DFT results

Task: estimate the RPBE on rescaled rev-vdW-DF2 geometries result for interstitial F in the Mo(100) subsurface (weakest-bound F at 10.1 atoms/nm² (8/cell), most stable site at 2.15–4.3 Å depth, others still adsorbed) (remark: the same calculation in rev-vdW-DF2 missed its lab check on pure metals).
Answer: E − E(F on surface) 5.58 eV

Task: estimate the B2GP-PLYP-D3(BJ)//ωB97X-D3(BJ) result for the NbCl<sub>5</sub> + C<sub>2</sub>H<sub>4</sub> dissociation channel of the isolated NbCl<sub>5</sub>(C<sub>2</sub>H<sub>4</sub>) molecule (remark: not checked against measurements).
Answer: bond dissociation energy (BDE) at 0 K 0.30 eV